crystal; system; method; remark; result
gas-phase dissociative electron attachment e⁻ + Ti(MeCp)Br3 → Ti(MeCp)Br2⁻ + Br; -; B2GP-PLYP-D3(BJ)//ωB97X-D3(BJ); not checked against measurements; thermochemical threshold at 0 K 1.92 eV
intermediate in the aqueous cleavage of the B-O bond of B(OH)2-OPO(OH)2 (a cluster model of borophosphosilicate glass) by HF; "3 further explicit waters, etchant at 1 mol/L, associative path; at this point: adduct"; ωB97M-V/SMD//B3LYP-D4; -; "bond order (Wiberg) of the B–O linkage to the departing fragment 0.70; IAO atomic charge at the B centre 0.97 e; IAO atomic charge on the departing O atom -0.87 e; B–F Wiberg index for the newly created bond 0.71"